First-principles data

formula & symmetry & case & theory & remark & result \\
\hline
Gd$_4$NiSi$_3$O$_{13}$ & P6$_3$ & - & DFT (r2SCAN) & the magnetic order is undecided & largest atomic moment 6.91 μB; magnetisation 0.09 T; lead of parallel spins over the best other order -1 meV per magnetic atom \\
LuGeSe$_3$ (0001) surface & P-31c & - & r²SCAN+rVV10 & - & surface energy 0.14 J/m² \\
MgZn2O3 & Immm & - & the study of doping limits (r²SCAN, against HSE06's band edges) & - & n-type doping limit below the conduction-band bottom 0.19 eV; p-type doping limit above the valence-band top 0.50 eV \\
Hf2ZrGe3Sb2Te & P4/nmm & - & r²SCAN+rVV10 & - & density 9.17 g/cm³; energy above competing phases 8 meV/atom; cohesive energy 5.08 eV/atom; states at Fermi level 0.23 per eV per atom \\
B$_6$AsP$_5$ (11-1) surface & C2 & - & DFT (r2SCAN) & may be polar & surface energy 2.22 J/m² \\
BaCa$_2$O$_3$ & P-3m1 & sodium at the calcium position (Na$_{Ca}$) & derived from HSE06, and from the study of a defect (r²SCAN, against HSE06's band edges, with one trapped carrier's self-interaction removed) & - & distance of the dopant's acceptor level from the nearer band edge 0.82 eV \\
Sr2CrWO8 & I-4 & - & DFT (r2SCAN) & - & net magnetic moment 0.00 μB per atom \\
NaCu$_4$Cd$_2$ZnGa$_4$ (001) surface & P4/mbm & - & DFT (r2SCAN) & - & work function 3.66 eV \\